Simulation summary

NiCu5Al2 (space group P4/mmm), neutral Al-on-Cu antisite (next to 4 Al, 6 Cu and 2 Ni), 32-atom cell by HSE → D(E) averaged from about 0.4 eV below to about 0.4 eV above E<sub>F</sub> 0.244 states/eV per atom
Ba2Zn7Al (space group P-4m2) by r2SCAN+SOC → formation energy per atom -0.2 eV per atom
intermetallic Pt<sub>3</sub>In<sub>7</sub> (space group No. 229), Cu<sub>In</sub> center (4-fold site), 1 out of 28 by r²SCAN → D(E) averaged from about 0.4 eV below to about 0.4 eV above E<sub>F</sub> 0.270 states/eV per atom
cobalt nickel silicide CoNiSi<sub>2</sub> (space group No. 26), (010) face, 11.5 Å slab by r2SCAN+rVV10 (remark: doubtful: it includes the strain energy of another functional's geometry) → surface energy γ 3.5 J m⁻²
Nb4Rh5As5 (space group C2) by r²SCAN → a 13.16 Å, b 5.962 Å, unit-cell parameter c 9.309 Å
strontium tin telluride SrSn<sub>2</sub>Te<sub>3</sub> (space group No. 71) by r²SCAN → formation energy per atom -0.8 eV per atom
rubidium potassium cadmium phosphide Rb<sub>2</sub>K<sub>2</sub>CdP<sub>2</sub> (space group No. 166), Ba<sub>Rb</sub> center, 1 out of 8 by PET-OMat-S (machine-learned potential) → energy of substitution -0.7 eV
Ta3Mo2Fe (space group P4/mmm), (101) surface, 9.0 Å film by GGA-PBEsol → D(E) averaged from about 0.2 eV below to about 0.2 eV above E<sub>F</sub> 0.831 states/eV per atom, spin polarization P close to the Fermi level -0.10 %, maximum atom-resolved spin moment 0.638 μ_B
vanadium cobalt nickel silicide V<sub>3</sub>CoNi<sub>2</sub>Si<sub>3</sub> (space group No. 156), As<sub>Si</sub> center (site 2 of 3), 1 out of 12 by WC (remark: doubtful: it includes the strain energy of another functional's geometry) → energy of substitution 0.5 eV
CsAsH(010) surface (space group No. 12), 5.6 Å slab by r2SCAN+D3(BJ)+SOC (remark: doubtful: it includes the strain energy of another functional's geometry) → surface energy γ 0.3 J m⁻²
intermetallic YTi<sub>2</sub>Co<sub>2</sub>(100) surface (space group No. 139), 12.3 Å slab by BEEF-vdW → vacuum work function 3.9 eV
chromium palladium arsenide CrPdAs (space group No. 62), (001) face, 15.1 Å slab by GGA-PBEsol → vacuum work function 4.5 eV